DFT results

MoNiP (P-62m) was studied in DFT-r2SCAN, where its average atomic basin volume of molybdenum from Bader analysis equals 13.1 Å³, its average atomic basin volume of nickel from Bader analysis equals 10.0 Å³ and its average atomic basin volume of phosphorus from Bader analysis equals 13.3 Å³.
Within r2SCAN+rVV10, La6ZnN2 (I4/mmm) is found to have a plasma energy of 3.49 eV, a root-mean-square Fermi velocity of 3.69 ×10⁵ m/s, a λ × ρ0 of 16.2 ×10⁻¹⁶ Ω m², a minimum unscreened plasma frequency of 3.00 eV, a maximum plasma energy ħω_p of 3.70 eV and a ρ × λ (best axis) of 14.2 ×10⁻¹⁶ Ω m².
AcOsH5 (Cmcm) was studied in r2SCAN shifted to the HSE06 gap, where its refractive index for 589 nm light polarised parallel to the a-axis equals 2.55, its b-axis refractive index at 589 nm equals 2.57 and its refractive index nc at 589 nm equals 3.05.
Mg8GaAl2 (Immm) was studied in DFT-r2SCAN, where its mean atomic volume equals 20.9 A^3/atom.